trigonal ordered SnCd3S3.5Se0.5 (space group P3m1); r²SCAN; crystallographic density Dx 4.541 g/cm³; mean distance to the closest neighbouring atom 2.581 Å; a-axis lattice constant 4.200 Å; unit-cell parameter c 29.09 Å; mean distance d_avg of the 4 nearest atoms from the Sn site 2.829 Å
orthorhombic TaMoRuNi5 intermetallic (space group Pmm2); PBEsol; density of states N(E) averaged over approximately EF ± 0.2 eV 1.168 states/eV per atom
tetragonal ordered HgS0.4Te0.6 (space group I-4m2); PBEsol; lowest zone-center optical phonon frequency (negative if imaginary) 12.66 cm^-1
U2CoPtGa (space group Pmc21); r²SCAN (remark: doubtful: it includes the strain energy of another functional's geometry); E_form -0.38 eV per atom